crystal & symmetry & functional & result \\
\hline
lithium calcium iron nitride LiCaFeN₂ & P2₁/c & DFT-r2SCAN & enthalpy of formation -0.8 eV/atom \\
strontium ruthenium hydride SrRuH₈ & Ccce & DFT-r2SCAN & magnetic moment per atom 0.0 μB/atom \\